Simulation summary

Crystal	Symmetry	Theory	E_f [eV atom⁻¹]
TaW4C5	P-6m2	PBEsol	-0.24